Simulation summary

Crystal	Space group	Theory	Near-Fermi-level density of states (DOS, window half-width ≈ 0.4 eV) [states/eV per atom]
TaZrHf$_{2}$S$_{8}$	C2/m	r²SCAN+D3(BJ)-ATM	0.308